crystal & symmetry & system & theory & mean lattice thermal conductivity at 300 K [W/(m K)] & lattice thermal conductivity across the c axis at 300 K [W/(m K)] & lattice thermal conductivity along the c axis at 300 K [W/(m K)] & mean lattice thermal conductivity at 300 K with a single isotope of each element [W/(m K)] \\
\hline
Mg3Zn2O5 & R-3m & -1.6% biaxial strain in the (0001) plane & PET-OMAD-S (machine-learned potential) & 10.64 & 12.33 & 7.255 & 10.96 \\